Mg3Ir2Al7 [C2/c]; r2SCAN; average Bader charge of Mg: 1.57 e; average Bader charge of Ir: -4.90 e; average Bader charge of Al: 0.72 e
monoclinic Ba2Se2SiTe2 [P21/m, #11]; r2SCAN+rVV10; second-order elastic constant C44: 19.2 GPa; second-order elastic constant C55: 21.0 GPa; second-order elastic constant C66: 11.9 GPa; second-order elastic constant C15: -13.1 GPa; second-order elastic constant C25: 0.3 GPa; second-order elastic constant C35: 6.7 GPa
triclinic Cu3F12PuRb2 [P-1, #2]; r2SCAN+U; total magnetic moment per atom: 0.17 μB per atom
monoclinic Er2Na3O6Tm [C2/m, #12]; r2SCAN; energy offset between the first and second valence bands: 0.00 eV